Simulation summary

Calculations on the point defect Ga_As^0 (site 2 of 3) in Al2As3Ga2P [P1] (32-atom simulation cell) with DFT (r2SCAN) (remark: doubtful: the moment doesn't fit the electron count, so bands are partly filled on this k-mesh) yield a total spin magnetic moment of the cell of 1.869 μB and a largest atomic spin magnetic moment of 0.216 μB.
Calculations on Al substituting for Sn in SnGeSe4 [I-4] (12.5% Al) with DFT-PBEsol (remark: doubtful: the moment doesn't fit the electron count, so bands are partly filled on this k-mesh) yield a total spin magnetic moment of the cell of 0.602 μB and a largest atomic spin magnetic moment of 0.020 μB.
Calculations on the point defect O_N (site 1 of 8) in Ge2N4Si [Pm] (1 in every 16 substituted) with DFT (LDA) (remark: doubtful: the moment doesn't fit the electron count, so bands are partly filled on this k-mesh) yield a total spin magnetic moment of the cell of 0.544 μB and a largest atomic spin magnetic moment of 0.147 μB.
With rev-vdW-DF2, we obtain for a neutral Se vacancy in Mo2SeTe3 [P3m1] (24-atom cell) a total spin magnetic moment of the cell of 0.029 μB and a largest atomic spin magnetic moment of 0.008 μB.